According to DFT (r2SCAN), Ti2TaMn3Ge3 (titanium tantalum manganese germanide) [Amm2, no. 38] has a B0 of 132 GPa.

At the DFT (r2SCAN) level, PtInSi2 (platinum indium silicide) [P2_1/c, no. 14] shows a density ρ of 8.08 g/cm^3, a signed distance to the hull of all other phases (positive above) of 71 meV per atom, a cohesion energy of 4.68 eV/atom and a D(EF) of 0.16 per eV per atom.

At the hybrid DFT (HSE06) level, Mn2ZnSi3 (manganese zinc silicide) [Amm2, no. 38] shows a calculated band-gap energy of 1.79 eV.

According to r2SCAN+rVV10, Ta2Se5 (tantalum selenide) [P2_1/m, no. 11] has a density ρ of 7.81 g/cm^3, a signed distance to the hull of all other phases (positive above) of 11 meV per atom, a cohesion energy of 5.14 eV/atom and a D(EF) of 0.16 per eV per atom.